[TASK] C on Si's site near the interface of SiO2 on 4H-SiC(11-20), 0.9 Å into the 4H-SiC from interface 1 (remark: one site in one model; shallow levels aren't counted): equilibrium charge state for E_F = E_VBM of 4H-SiC = 0.00 e, q(E_F = E_C), 4H-SiC = -1 e
[harmonic transition-state theory on optB88-vdW//rev-vdW-DF2] reaction Ir(MeCp)(chd)* → Ir(chd)* + (MeCp)* on Ir(111) precovered with 7.4 O per nm², 1.61 nm² cell, chd: 1,3-cyclohexadiene (remark: the same calculation in rev-vdW-DF2 missed its lab check on clean surfaces' barriers; the path may rise further; any barrier to entering the layer is left out; only an estimate, as no saddle converged; may be too fast, as any rise to the separated fragments isn't counted): log10 of the probability of reaction per impinging gas molecule at 300 °C, provided the layer does not block it = -1.9
[r2SCAN+rVV10] MnCl2 (10-14), top Mn atom (originally bonded to 5 Cl) carrying 2 Br (the surface has 2 Cl fewer), 1.58 nm² surface cell: Bader charge on Mn = 1.37 e, total ligand charge from Bader analysis = -1.30 e, displacement of the Mn atom away from the surface = 0.06 Å, shortest manganese–surface bond length = 2.41 Å, number of remaining Mn–surface bonds = 3
[DFT-HSE06] InAl3As4 [P-43m, No. 215], Li(In) defect, ordered phase of the alloy: maximum stable charge state, q_max = 0.00 e, lowest charge state that is stable = -2 e
[HSE06 ΔSCF on r2SCAN+rVV10 geometries] bare GaAs (110) substrate, surface Ga atom (bonded to 3 As, and to C of the adsorbate; 0.1 Å below the adsorbate-free surface's top heavy atom) beside the adsorbed product of the step AlMe3 → AlMe2* + Me*, adsorption density 0.74 nm⁻² (remark: its lab check passed, but had no case like this; the product may have lower forms): E_B(Ga 2p3/2) − E_B(substrate Ga 2p3/2) = -0.34 eV
[RPBE] h-boron nitride, nearest-neighbor Mg(B)–N(B) pair, at the measured lattice, charge +1, C1 symmetry, atom: the defect's N, with 3 N as neighbours: highest single-atom vibrational wavenumber with all other atoms frozen = 1167 cm⁻¹
[r2SCAN+rVV10 on rescaled r2SCAN geometries] Ni2Al3 [P-3m1, No. 164], Cl trapped at a vacancy of Al, lowest of the inequivalent Al sites, Cl with 3 Al and 1 Ni neighbours, host Ni displaced from lattice sites, vacancy formation included, Cl from HCl releasing H2, removed Al to the pure element (remark: not checked against measurements): heat of solution without zero-point correction = 3.48 eV, heat of solution with the ZPE correction calculated in r2SCAN = 3.46 eV
[PBEsol ΔSCF on HSE06 geometries] HfSiO4 on Si(001), O atom (bonded to 2 Si at 1.60 to 1.68 Å with an angle of 137°; 1.6 Å from the defect's centre; 0.2 Å into the Si from the interface) at a Si dangling bond (backed by two Si and one O) (charge +1; 1.1 Å into the Si from the interface) in a stack (remark: atoms' shifts narrowly missed their lab check; one small model of the interface; includes this model's interface dipole): O 1s binding energy shift relative to the average inside the defect-free amorphous HfSiO4 = 0.19 eV, O 1s binding energy shift due to initial-state effects, relative to the line averaged over the interior of the amorphous HfSiO4 before the defect is introduced = 1.08 eV, ΔBE(O 1s), final-state component, w.r.t. avg. BE inside defect-free a-HfSiO4 = -0.89 eV
[DFT-r2SCAN] amorphous In-Zn-O with In:Zn = 5:1, In atom (bonded to 5 O; 3.60 Å from the defect) at interstitial H (charge -1; as a hydroxyl; nearest metals Zn at 2.3 Å, Zn at 2.6 Å, In at 2.7 Å, In at 2.7 Å and In at 3.0 Å) (remark: not checked against measurements; a learned potential made the glass; it may ionize in a larger cell; metals trap two of the electrons, and in HSE06 such forms are almost never as stable as charge +1; includes a lasting rearrangement of the glass; without the cell's charged background, about 0.2 eV higher per unit of positive charge; with the core hole its sign may differ): In 1s BE shift (initial state only) vs. mean In BE of the defect-free film = 0.08 eV, change in the atom's initial-state In 1s binding energy on introducing the defect = 0.27 eV
[DFT-HSE06] cassiterite (tin(IV) oxide), Cd(Sn) defect, charge -1, spin 1/2, about C2h symmetry, nucleus: Sn with 6 O at 2.06 to 2.07 Å, 4.21 Å from the atom with the most spin, mean of 4 alike: spin density integrated over the atom's Voronoi cell = 0.000 electrons
[DFT-r2SCAN] amorphous In-Ga-O with In:Ga = 1:5, Ga atom (bonded to 4 O; 3.48 Å from the defect) at an O vacancy holding one H (charge +1; as H on metal; the missing O was bonded to 1 In and 2 Ga; nearest metals Ga at 1.6 Å, Ga at 2.0 Å, In at 2.5 Å, Ga at 3.3 Å and Ga at 3.6 Å) (remark: not checked against measurements; a learned potential made the glass; without the cell's charged background, about 0.2 eV higher per unit of positive charge; with the core hole its sign may differ): Ga 1s BE shift (initial state only) vs. mean Ga BE of the defect-free film = -0.03 eV, change in the atom's initial-state Ga 1s binding energy on introducing the defect = 0.10 eV
[DFT-r2SCAN] near-interface interstitial H atom in the pseudomorphic Al0.25Ga0.75As-on-GaAs(001) stack, 7.0 Å into the GaAs from interface 2, bonded to 1 As + 1 Ga at charge +1, bonded to 1 Ga at charge -1, Fermi level at the VBM of GaAs, against H2 molecules (remark: one site in one model; its depth differs with its charge; not checked against measurements): formation energy of the -1 charge state = 2.17 eV
[harmonic transition-state theory on optB88-vdW//rev-vdW-DF2] NbI5* → NbI4* + I* on Cl-precovered, Si-terminated NbSi2(10-12) (7.8 Cl/nm²), surface cell area 1.53 nm² (remark: the same calculation in rev-vdW-DF2 missed its lab check on clean surfaces' barriers; the surface itself rearranges; the layer rearranges into a lower form than its reference; an adsorbed state may be short-lived; it may split as it lands; the layer has a lower arrangement that the search missed; counts from the reactant's rearranged layer; the top may be too high, as its layer is in a higher form than the reactant's; no saddle, as the path falls straight to the products; may be too fast, as any rise to the separated fragments isn't counted): log10(k_1/s⁻¹), forward step, T = 200 °C = 11.6, log10(k_1/s⁻¹), forward step, T = 300 °C = 11.8, log10(k_1/s⁻¹), forward step, T = 400 °C = 11.9
[rev-vdW-DF2] hydroxylated (-111) surface of monoclinic ZrO2 with 4.5 bridging OH groups per nm², band of the antisymmetric Hf-O stretch of O bonded to Hf and Zr (mixed with the Zr-O stretch of O bonded to Hf and Zr; antisymmetric Zr-O stretch of O bonded to Hf and three Zr; 2 modes per cell) at the reacting site after the step O-H* + O-HfCl3* → (O)2HfCl2* + HCl (earlier: HfCl4 binds at O-H and loses Cl as HCl), cell area 1.3 nm² (remark: the product may have lower forms): mean bond distance of the stretching bonds = 1.994 Å
[binary-encounter-Bethe (BEB) theory on Hartree-Fock orbitals with an ωB97M-V threshold] gaseous TeO2F, name: fluorodioxotellurium (remark: this method missed its lab check): maximum total electron ionization cross section σ_max = 6.93 Å²
[r2SCAN+rVV10] AbbA BcA PtSSe/GaS bilayer, PtSSe on top with its S plane facing GaS, then Pt, then Se, sites labeled bottom to top, uppercase for anions and lowercase for cations, strained to the same lattice parameter (remark: not checked against measurements): spacing of the atomic planes bounding the van der Waals gap = 3.022 Å, potential step ΔV (upper minus lower vacuum) = 514.1 mV, rigid-layer shear (C) mode frequency = 17.8 cm⁻¹, interlayer breathing mode of rigid layers = 28.4 cm⁻¹, electron transfer between the layers (positive when the upper layer gains electrons) = 6.72 ×10¹² cm⁻²